Calculated properties

When the initial uptake of bis(ethylcyclopentadienyl)ruthenium with no inhibitor on bare WC(0001), ending in W versus methylated amorphous SiO2 (a model of SiOCH), with 2.8 Si-CH3 and 1.4 OH per nm² (10 Pa precursor partial pressure) is calculated with transition-state theory on rev-vdW-DF2//r2SCAN+rVV10 (no better than guessing on published processes) (remark: this method missed its lab check on sticking probabilities; first steps on ideal surfaces, not a film's selectivity; one patch of a glass that a learned potential made; the limits are for a further step that takes 1 s or no time; the slab may have a lower form; this approach missed its lab check on selectivity; uptake on SiOCH may be too high; uptake on WC(0001) may be too high), the lower limit of log10 of the uptake rate on WC(0001) over that on SiOCH (150 °C) is 19.1 and the upper limit of log10 of the uptake rate on WC(0001) over that on SiOCH (150 °C) is 22.0.